Calculated properties

| Crystal | Space group | Case | Functional | Remark | Result |
|---|---|---|---|---|---|
| tetragonal CaZn2Sn2 | P4/nmm, No. 129 | neutral Zn vacancy (V_Zn) (5-fold site), calculated in a cell of 30 atoms | HSE | - | density of states within about 0.4 eV of the Fermi level 0.219 states/eV per atom |
| Ru5Pt4 | I4/mmm | (100) surface, 8.1 Å film | optB88-vdW | doubtful: it includes the strain energy of another functional's geometry | surface energy 2.88 J/m2 |
| trigonal RhCu2(0001) | P-3m1, No. 164 | 6.3 Å thick | HSE12s | doubtful | work function 4.70 eV |
| trigonal Mg6Pd2Cu(11-20) | P-3m1, No. 164 | 6.9 Å thick | r2SCAN+SOC | - | work function 3.91 eV |
| Sr2Ga2Ge | C2/m | neutral Sr interstitial, 30-atom cell | HSE12s | - | density of states within about 0.4 eV of the Fermi level 0.300 states/eV per atom |
| ZnPS3 | P-1 | - | r2SCAN+D3(BJ) | doubtful | hole mass (harmonic mean over directions) 1.072 m_e |
| Au5Zn2Al2 | C2/m | (001) surface, 15.5 Å film | r²SCAN | - | work function 4.50 eV |
| orthorhombic K2BC3N3 | Fdd2, No. 43 | - | HSE | - | calculated smallest direct gap 3.493 eV |
| hexagonal Ni2Cu3Al3 | P-62m, No. 189 | Zn-for-Al substitution (Zn_Al), 1/9 substitution | GGA-PBEsol | - | density of states within about 0.4 eV of the Fermi level 0.326 states/eV per atom |
| tetragonal GaAl3As2Sb2 | P-4m2, No. 115 | Sn-for-Ga substitution (Sn_Ga), 1/4 substitution | r²SCAN | - | lattice constant a 4.218 Å; lattice constant c 11.85 Å; mean distance from the doped site to its 4 nearest neighbours 2.820 Å; change in volume per atom 1.824 % |
| HfZrS2Se2 | C2/m | sheet, 5 layers | r2SCAN+rVV10 | - | calculated smallest direct gap 1.025 eV |
| tetragonal U2Pd2In(100) | P4/mbm, No. 127 | 3.7 Å thick | SOGGA | - | work function 3.58 eV |
| LaCuAuGe2 | I-4m2 | - | GGA-PBEsol | - | density of states within about 0.2 eV of the Fermi level 0.267 states/eV per atom; shear modulus (Hill average) 42.06 GPa; Young's modulus (Hill average) 111.5 GPa; elastic constant C11 174.2 GPa; elastic constant C12 54.09 GPa; elastic constant C13 82.74 GPa |
| La2PdCu3Al4 | P-4m2 | Sn substituting for Al (site 1 of 3), 1 in 16 | mBEEF | - | density of states within about 0.4 eV of the Fermi level 0.616 states/eV per atom |
| monoclinic In2Al5P2As5 | Cm, No. 8 | neutral In self-interstitial (In_i), calculated in a cell of 42 atoms | WC | - | calculated widest gap near the Fermi level 0.575 eV; calculated gap between filled and empty levels 0.000 eV |
| orthorhombic PdAg3(100) | Pmmn, No. 59 | 7.0 Å thick | PET-OMat-S (machine-learned potential) | - | surface energy 0.85 J/m2 |
| Ti3Co2Al | P4/mmm | - | GGA-PBEsol | - | energy of formation -0.39 eV/atom |
| ScPd | - | (110) film, about 9 Å thick, with Y for the outermost Sc | GGA-PBEsol | - | density of states within about 0.2 eV of the Fermi level 0.815 states/eV per atom |
| orthorhombic perovskite KNbO3 | - | Ca-for-K substitution (Ca_K), 1/6 substitution | optB88-vdW | doubtful: it includes the strain energy of another functional's geometry | substitution energy -1.98 eV |
| monoclinic In2AlAs2Sb(010) | Cm, No. 8 | 6.5 Å thick | HSE | - | electron affinity 4.43 eV |
| triclinic Ti5Nb2C6N | P1, No. 1 | neutral antisite N on the C sublattice (N_C) (site 4 of 6), 28-atom supercell, referenced to the pure elements | PET-OMAD-S (machine-learned potential) | - | defect formation energy -1.87 eV |
| tetragonal LaScIn(001) | P4/nmm, No. 129 | 7.8 Å thick | MS-PBEl | doubtful: it includes the strain energy of another functional's geometry | surface energy 0.52 J/m2 |
| orthorhombic MgPd2As | Pnma, No. 62 | neutral antisite Mg on the As sublattice (Mg_As), calculated in a cell of 32 atoms | HSE12 | - | density of states within about 0.4 eV of the Fermi level 0.238 states/eV per atom |
| cubic Ir7Ga | Fm-3m, No. 225 | neutral Ga vacancy (V_Ga), Ga-rich limit, 32-atom supercell | r²SCAN | doubtful | defect formation energy 2.18 eV |